atomic O adsorbed on Mo(110) precovered with 12.5 CO per nm², 1.12 nm² cell / rev-vdW-DF2 / shortest O–Mo bond length between adsorbate and surface 1.97 angstrom